HfNi2Si2 (space group I4/mmm) by r2SCAN+rVV10 -> heat of formation -0.8 eV per atom
hafnium niobium vanadium nitride HfNbV2N4 (space group P3m1) by SevenNet-l3i5 (machine-learned potential) (remark: doubtful: it relaxed to a cell whose proportions differ from the given one's by over 8%) -> heat of formation -1.2 eV per atom